DFT results

Crystal, Space group, Case, Method, Calculated smallest direct gap [eV]
tetragonal PbGeSi4N8, I-4, +1.5% [100]/[001] shear strain, mBJ, 3.023